Simulation summary

| Crystal | Functional | Remark | Result |
|---|---|---|---|
| P_S in free-standing monolayer 2H-MoS₂ under 2% biaxial tensile strain | HSE06 | a lower bound, as the guest's own compounds aren't counted; not checked against measurements | formation energy of the neutral defect under Mo-rich conditions, with P from black P 0.49 eV; formation energy of the neutral defect under S-rich conditions, with P from black P 1.93 eV |
| Sb_Se in free-standing monolayer 1T-ZrSe₂ | r²SCAN+rVV10 | a lower bound, as the guest's own compounds aren't counted; not checked against measurements | E_f(q = 0), Zr-rich, μ_Sb = μ(solid Sb) 0.66 eV; E_f(q = 0), Se-rich, μ_Sb = μ(solid Sb) 2.91 eV |
| substitutional Pb on the Te site in freestanding 2H-MoTe₂ monolayer | HSE06 | a lower bound, as the guest's own compounds aren't counted; not checked against measurements | neutral defect formation energy (Mo-rich, Pb from fcc Pb) 1.56 eV; neutral defect formation energy (Te-rich, Pb from fcc Pb) 2.06 eV |
| an adatom of Ti on free-standing monolayer WSe2 (2H) under 2% biaxial tension | r²SCAN+rVV10 | not checked against measurements | q = 0 formation energy w.r.t. hcp Ti 2.22 eV |
| Nb_Sn in free-standing monolayer 1T-SnS₂ | r²SCAN+rVV10 | a lower bound, as the guest's own compounds aren't counted; not checked against measurements | defect formation energy in the neutral charge state, Sn-rich limit, bulk bcc Nb as the Nb reservoir -1.15 eV; defect formation energy in the neutral charge state, S-rich limit, bulk bcc Nb as the Nb reservoir -2.53 eV |
| in-layer Al interstitial defect in free-standing ML 2H-MoSe₂ | HSE06 | the same atoms are lower as another defect; not checked against measurements | E_f(q = 0), μ_Al = μ(fcc Al) 3.70 eV |
| monolayer penta-PdS₂ (free-standing) containing Ag_Pd | r²SCAN+rVV10 | a lower bound, as the guest's own compounds aren't counted; not checked against measurements | neutral defect formation energy (S-rich, Ag from fcc Ag) 0.72 eV; neutral defect formation energy (Pd-rich, Ag from fcc Ag) 1.37 eV |
| vanadium on In's site in free-standing monolayer InSe | HSE06 | a hybrid suits the metal reservoir poorly; not checked against measurements | formation energy in charge state 0, referenced to the bcc V and solid In elemental phases 0.09 eV |